DFT results

We ran r²SCAN on a (11-20)-oriented surface of trigonal ordered LiBa₀.₅Sr₀.₅Bi in #164 (t_film = 7.4 Å) and found that its electron affinity is 2.81 eV.